r²SCAN+rVV10 run on Ag(111) on a Sr2Si(100) substrate finished: shortest distance across the interface = 2.57 Å, interface dipole potential = 2.33 eV
r²SCAN run on Ca3AlAs3 in Pnma finished: crystal density = 3.59 g/cm^3, E_hull (compound itself excluded from the hull) = -30 meV/atom, cohesive energy = 3.90 eV per atom
r²SCAN+rVV10 with HSE06 band edges run on WSi2N4/HgI2 heterobilayer (remark: this method failed a lab check: barrier for holes) finished: hole barrier from the bottom layer into the top layer = -0.785 eV
r²SCAN+rVV10 run on Pt(100) on a NdCuS2(011) substrate (remark: this method failed a lab check: work of separation) finished: ideal work of separation (W_sep) = 2.30 J m-2
r²SCAN+rVV10 run on CaGeN2(001) on a Ga2AsP(001) [zincblende (100)] substrate finished: ideal work of separation (W_sep) = 1.77 J m-2, shortest distance across the interface = 1.85 Å, interface dipole potential = -0.857 eV
r²SCAN+rVV10 run on I4/mmm In(101) on P213 CoSi(110), fit 4 finished: ideal work of separation (W_sep) = 1.70 J m-2, shortest distance across the interface = 2.64 Å, junction contact potential = -1.14 eV
r²SCAN run on Cu6TaNbTe8 in P-4m2 finished: E_f = -0.34 eV per atom
r²SCAN+rVV10 with HSE06 band edges run on Ag(100)/BaZrO3(100) interface (remark: this method failed a lab check: a barrier's change between two metals on one substrate) finished: n-SBH = 1.31 eV, p-SBH = 3.37 eV
r²SCAN+rVV10 with HSE06 band edges run on P-3m1 La2O3(01-11) on Fddd Sc2S3(001) finished: hole barrier from the film into the substrate = -1.12 eV, electron barrier from the substrate into the film = 2.22 eV
r²SCAN+rVV10 run on body-centered cubic W(110) on an InSe(0001) [P-6m2] substrate (remark: this method failed a lab check: work of separation) finished: ideal work of separation (W_sep) = 1.58 J m-2
r²SCAN+rVV10 with HSE06 band edges run on ScB2(10-11)/Al5C3N(0001) interface (remark: this method failed a lab check: a barrier's change between two metals on one substrate) finished: n-SBH = 0.337 eV, p-SBH = 1.96 eV
r²SCAN run on Nb5Al2C3(01-18) surface in #166 finished: surface energy = 2.36 J m-2
r²SCAN+rVV10 run on Ir(001)/NaTaO3(010) interface finished: separation between the metal and substrate slabs = 2.49 Å
r²SCAN+rVV10 with HSE06 band edges run on InNbO4(110)/BaNb2O6(010) heterojunction, fit 2 finished: hole barrier from the film into the substrate = -0.906 eV, electron barrier from the substrate into the film = -0.379 eV
r²SCAN+rVV10 run on P-6m2 WN(0001) on C2/c ZrMo2O8(20-1) (remark: this method failed a lab check: work of separation) finished: ideal work of separation (W_sep) = 3.18 J m-2
r²SCAN run on WSi in #129 finished: bulk modulus B = 257 GPa